DFT-r2SCAN run on Mg2ZnBN3 (space group P6_3/mmc), neutral N vacancy (VN) (5-fold site), 42-atom cell finished: mean outward shift of the defect site's first shell of neighbours = -0.014 Å, largest shift of a host atom = 0.054 Å